At the r2SCAN level, an O atom (bonded to 1 In, 1 Ga and 1 Zn; to 2 In, 1 Ga and 1 Zn without the defect; 2.83 Å from the defect) at an O vacancy (charge +2; the missing O was bonded to 1 In, 2 Ga and 1 Zn; nearest metals Ga at 1.9 Å, Ga at 2.0 Å, Zn at 2.1 Å, In at 2.5 Å and Zn at 3.7 Å) in InGaZnO4 in a low-density amorphous state at 5.24 g/cm³ (remark: not checked against measurements; a learned potential made the glass; includes a lasting rearrangement of the glass; without the cell's charged background, about 0.2 eV higher per unit of positive charge; with the core hole its sign may differ) shows an O 1s binding energy shift in the initial-state approximation, relative to the O mean in the pristine film of 0.12 eV and a defect-induced initial-state shift in the O 1s binding energy of the same atom of 0.14 eV.